We ran r2SCAN on Co3Fe3Mn2 (Pmmm) and found that its mean atomic volume is 11.8 Å³ per atom.